First-principles data

lanthanum orthotantalate in I-4m2 by r2SCAN (remark: doubtful: it includes the strain energy of another functional's geometry) => formation enthalpy -3.40 eV/atom
Sn4Ni3Pd in Pm by PBEsol => formation enthalpy -0.33 eV/atom
SnSi3O8 in C2 by PBEsol => formation enthalpy -2.50 eV/atom
Y6AlGaN8 in C2/m by PET-OMAD-S (machine-learned potential) => formation enthalpy -1.50 eV/atom